Simulation summary

Formula & System & Method & Remark & XPS chemical shift of Al 2p3/2 from the substrate component [eV] \\
\hline
bare alpha-Al2O3 (0001) & surface Al atom (bonded to H and 3 O; 0.5 Å above the adsorbate-free surface's top heavy atom) beside reacted Si2H6 (split into H5Si2 (on O) and H (on Al)), coverage 0.73 × 10¹⁴ cm⁻² & PBEsol ΔSCF on r2SCAN+rVV10 geometries & its lab check passed, but had no case like this; other products may be lower & -0.12 \\